Simulation summary

Calculations on Ir-on-Ir(211) thermal ALD with an Ir(EtCp)(1,3-cyclohexadiene) half-cycle followed by the NH₃ half-cycle (doses: 10 Pa for 2 s then 100 Pa for 10 s, with 5 s purges, chd: 1,3-cyclohexadiene) with a mean-field microkinetic model on rev-vdW-DF2 (worse than guessing on published processes) (remark: this model missed its lab check; every site acts as a step edge in the model; the precursor already loosens a ligand as it lands; the model has no sink for the precursor's carbon, so any that stays limits growth; no growth of Ir, with solid C favoured; that may be false, as this functional puts deposition too far uphill) yield a net areal density of Ir atoms added per cycle at 100 °C of 0.00 atoms/nm² and a net areal density of Ir atoms added per cycle at 200 °C of 0.00 atoms/nm².